Calculated properties

## MnVGaSn2 [Cmce]
DFT-PBE results
lattice constant a: 5.596 Å
lattice constant b: 18.77 Å
lattice constant c: 6.772 Å

## HfWN2 [P-6m2], +4.5% biaxial strain in the (0001) plane
LAK results
D(E) averaged from about 0.2 eV below to about 0.2 eV above E_F: 0.352 states/eV per atom
average v_F: 3.474 10⁵ m/s